DFT results

Within DFT (r2SCAN), Cu_Al at the Σ3 (111)[1-10] STGB in CsCl-type IrAl (one solute per 0.62 nm² of GB, occupying the most loosely packed Al site) (remark: not checked against measurements) is found to have a bulk-to-segregation-site energy difference for the solute, substitutional in bulk IrAl as reference (negative = exothermic segregation) of 0.76 eV.
Si substituting for Al at the metastable form of the coincidence interface of IrAl(110) with O-terminated α-quartz SiO2(0001) (substituting for Al 3.6 Å from the interface plane, one solute atom per 1.27 nm², matched at 10:6 surface cells, rotated by 0°, SiO2 strained by 1.4% and -0.6%) was studied in DFT (r2SCAN) (remark: not checked against measurements; an idealized interface, with no sites tried inside the SiO2; the partner has distorted; the clean interface may be only metastable; the host has moments that may be an artifact), where its bulk-to-segregation-site energy difference for the solute, substitutional in bulk IrAl as reference (negative = exothermic segregation) equals -1.10 eV.
Cl in place of Al at the IrAl(110) / TaN(0001) (WC-type, Ta-terminated) coincidence interface (interfacial solute density of one atom per 1.14 nm², 9:16 surface cells in coincidence at 5.9°, TaN side strained by -0.4% and -4.2%) was studied in RPBE (remark: not checked against measurements; an idealized interface, with no sites tried inside the TaN), where its E_seg,min (from a substitutional site in bulk IrAl, negative if bound) equals -1.94 eV.